Task: estimate the r²SCAN result for In3VO7 (R3m).
Answer: volume per atom 14.8 Å^3/atom

Q: What does PBEsol give for NbMo2Si3C6 (P3m1)?
A: The E_form is 0.18 eV atom⁻¹.

Task: estimate the PBEsol result for K3CuS2 (I41/amd).
Answer: E_form -0.90 eV atom⁻¹

Task: estimate the LDA result for HfTi3O8 (Cm).
Answer: calculated band gap E_g 2.21 eV

Experimentally, CuCrO2 (R-3m) has a band gap of 3.2 eV.
Q: What does M11 give for 2H delafossite CuCrO2?
A: The calculated band gap E_g is 8.90 eV.

Q: What does PBEsol+SOC give for Co3Zn2B2 (Cmmm)?
A: The density of states within about 0.2 eV of the Fermi energy is 0.772 states/eV per atom, the largest local spin magnetic moment μ_spin is 0.819 μ_B and the magnitude of the largest atomic orbital magnetic moment is 0.037 μ_B.

Task: estimate the r²SCAN result for Au7Ag2 (P-31m).
Answer: E_form -0.04 eV atom⁻¹

Task: estimate the PBEsol result for MnPt5 (Cmmm).
Answer: lattice parameter a 3.876 Å, lattice parameter b 11.67 Å, unit-cell edge length c 3.895 Å, density 19.41 g/cm3 and ⟨d_NN⟩ 2.712 Å

Q: What does optPBE-vdW give for CsZnInCl6 (P312)?
A: The E_form is -1.52 eV atom⁻¹.

Task: estimate the PBEsol result for Ga8AsP3Sb4 (C2) (on the lattice of Al8AsP3Sb4).
Answer: conduction-band effective mass 0.03 m_0

Q: What does HSE06 give for Au2InAsSe4 (I-4) (on the lattice of Au2GaAsSe4)?
A: The ⟨d_NN⟩ is 2.563 Å and the average nearest-neighbor distance at the 4-coordinate In site is 2.575 Å.

Q: What does r²SCAN give for rhombohedral Al4C3 (R-3m) (+1.12% shear strain between [0001] and [11-20]) (remark: doubtful)?
A: The conduction-band effective mass is 0.35 m_0.

Experiment gives SnSe2 (trigonal, P-3m1) a density of 6.01 g/cm³.
Task: estimate the r2SCAN+D3(BJ) result for 18R-SnSe2.
Answer: density 5.832 g/cm3, ⟨d_NN⟩ 2.713 Å, lattice parameter a 3.826 Å, unit-cell edge length c 55.92 Å and average nearest-neighbor distance at the 3-coordinate Se site 2.713 Å

Task: estimate the MACE-MPA-0 (machine-learned potential) result for Mg5Pd4Ni (P4/mmm) (remark: doubtful: it relaxed to a cell whose proportions differ from the given one's by over 8%).
Answer: Voigt–Reuss–Hill shear modulus 35.26 GPa, E_VRH 93.22 GPa, elastic stiffness constant C11 110.2 GPa, elastic stiffness constant C12 75.77 GPa, elastic stiffness constant C13 75.98 GPa and elastic stiffness constant C33 108.7 GPa

Q: What does LDA give for RbCuC2 (P4/mmm)?
A: The calculated band gap E_g is 1.90 eV.

Q: What does HSE06 give for Cd3PbSeTe3 (P3m1) (on the lattice of Cd3HgSeTe3)?
A: The calculated E_g^dir is 1.540 eV.

Q: What does HSE12s give for Al4SnSb2Se (I-42m) (on the lattice of Ga4SnSb2Se)?
A: The conduction-band effective mass is 0.19 m_0.

Task: estimate the PBEsol result for Mg3CdHf4Ni6 (Pm) (on the lattice of Mg3CdHf4Pt6).
Answer: calculated band gap E_g 0.00 eV

Task: estimate the evGW0@r2SCAN result for Cd4GeSiO8 (P2/m) (+1.6% biaxial strain in the (010) plane).
Answer: calculated band gap E_g 1.94 eV

Task: estimate the AM05 result for BaPdSn2 (Pnma) (remark: doubtful: it includes the strain energy of another functional's geometry).
Answer: E_form -0.65 eV atom⁻¹

Q: What does GLLB-SC give for MgTl2CdF6 (P4/mmm) (at 6 GPa)?
A: The conduction-band effective mass is 0.51 m_0.

Task: estimate the PBEsol result for NbAu3 (Pmmn).
Answer: density of states within about 0.2 eV of the Fermi energy 0.373 states/eV per atom, Voigt–Reuss–Hill shear modulus 66.91 GPa, E_VRH 180.2 GPa, polycrystalline Poisson's ratio ν (Hill average) 0.347, isotropic aggregate V_P 4.130 km/s and polycrystalline shear wave velocity 1.999 km/s

Task: estimate the PBEsol result for Ba2GaVO6 (Fm-3m).
Answer: B_0 169 GPa

Task: estimate the GW (G0W0 from HSE06) result for Ba2PH (P4/nmm) (on the lattice of Ba2AsH).
Answer: calculated E_g^dir 1.746 eV

Q: What does PBEsol+DMFT give for Sc2CrNi9 (P4/mmm) (+1.5% uniaxial strain along [001])?
A: The largest persistent d-electron local moment in the paramagnet is 1.679 μ_B, the largest instantaneous d-shell magnetic moment is 2.618 μ_B and the m*/m_band is 2.333.

Q: What does PBEsol give for Cd4HgZnS6 (P3m1)?
A: The wavenumber of the lowest-lying optical phonon at the Brillouin zone centre (negative if imaginary) is 22.28 cm-1.

Task: estimate the MVS result for Y2Co6Al3B (P-6m2).
Answer: density of states within about 0.4 eV of the Fermi energy 0.866 states/eV per atom

Q: What does DD-RSH-CAM give for HfSi5N8 (I-4)?
A: The calculated E_g^dir is 5.381 eV.

Q: What does LDA give for C8H8N18O8 (P-1)?
A: The reciprocal of the direction-averaged inverse hole effective mass is 5.453 m_0.

Q: What does r²SCAN give for Ba2PbS3 (P-3m1)?
A: The calculated E_g^dir is 2.419 eV.

Q: What does PBEsol give for Ti2Fe2Co2AlGa (P-4m2) (on the lattice of Ti2Fe2Ir2AlGa)?
A: The density of states within about 0.2 eV of the Fermi energy is 0.217 states/eV per atom, the Voigt–Reuss–Hill shear modulus is 97.27 GPa, the E_VRH is 234.8 GPa, the elastic stiffness constant C11 is 263.0 GPa, the elastic stiffness constant C12 is 68.11 GPa and the elastic stiffness constant C13 is 69.12 GPa.

Q: What does PET-OMat-S (machine-learned potential) give for Sr2CaMgCl8 (Cmmm)?
A: The volume per atom is 29.8 Å^3/atom.